Computed values

1. Cl substituting for Cu at the Σ5 (310)[001] symmetric tilt grain boundary in θ-CuAl2, substituting for Cu on the boundary plane, one solute atom per 0.91 nm²: r²SCAN (remark: not checked against measurements; the solute relaxes over 1 Å off that site) segregation energy from its most stable form, off the lattice sites beside an empty Cu site, in bulk CuAl2 (negative if bound) -0.33 eV